Simulation summary

Within HSEsol, the (0001) surface of hexagonal Na3Bi in P63/mmc (4.8 Å film) is found to have an ionization potential of 3.06 eV. Within DFT (PBEsol), cubic MnCoNi2 in F-43m, #216 is found to have a volume of 11.0 Å³ per atom. P on the S site (PS) (next to 3 Mo) in trigonal MoCrS2Se2 in P3m1, #156 (x_P = 12.5%) was studied in PBE+D2, where its calculated gap between filled and empty levels equals 0.000 eV. Within DFT (PBEsol), rock salt SmO is found to have a lattice constant a of 4.944 Å. Experimentally, it has a = 4.943 Å (rock salt, phase prepared at high pressure).